Simulation summary

compound; symmetry; functional; depth of the other spin channel's band edge below the valence band maximum [eV]; CBM offset between the two spin channels [eV]
NdCrOS2; C2/m; r2SCAN meta-GGA; 0.06; 0.42
NaLi2TiF8; P2/m; r2SCAN meta-GGA; 0.16; 2.95